GGA-PBE run on B2 CoAl (Pm-3m), (110) surface, 7.9 Å film finished: density of states N(E) averaged over approximately EF ± 0.2 eV = 0.650 states/eV per atom
MACE-MPA-0 (machine-learned potential) run on NbTiC₂ (No. 123) finished: arithmetic mean of the Voigt and Reuss shear moduli = 196.8 GPa, polycrystalline Young's modulus (Hill) = 483.1 GPa, formation energy referenced to the Fm3̄m phases of TiC and NbC = -25.94 meV/atom, Poisson's ratio (Hill) = 0.227, polycrystalline P-wave velocity = 9.383 km/s, S-wave velocity of the polycrystalline material = 5.575 km/s
GGA-PBEsol run on alpha-lithium aluminum oxide, neutral point defect V_Al, 28-atom supercell finished: total spin moment ms of the cell = 3 Bohr magnetons, largest local spin magnetic moment μ_spin = 0.335 Bohr magnetons
GGA-PBEsol run on ordered Cd₀.₅Zn₀.₅S (No. 160), neutral point defect V_S (next to 1 Cd and 3 Zn), 28-atom supercell finished: average outward relaxation of the first-neighbor shell around the defect = -0.123 angstrom, maximum change in position of a host atom = 1.058 angstrom
DFT-LDA run on NaIn (Pm-3m), (110) surface, 10.7 Å film finished: density of states N(E) averaged over approximately EF ± 0.2 eV = 0.485 states/eV per atom
r²SCAN run on CaSr₂AsBr₃ (No. 123) finished: D_calc = 3.765 g/cc, ⟨dNN⟩ = 3.053 angstrom, a-axis lattice constant = 6.194 angstrom, c-axis length = 6.091 angstrom, mean interatomic distance between calcium and its 6 nearest neighbouring atoms = 3.080 angstrom, mean interatomic distance between strontium and its 6 nearest neighbouring atoms = 3.080 angstrom
revPBE run on TiNbGe2Si2 (C2), (100) surface, 8.5 Å film (remark: doubtful: it includes the strain energy of another functional's geometry) finished: γ_surf = 1.54 J m-2
r²SCAN run on gallium nitride (GaN), (101̄0) face, 11.2-Å-thick slab (remark: doubtful: it includes the strain energy of another functional's geometry) finished: γ_surf = 1.81 J m-2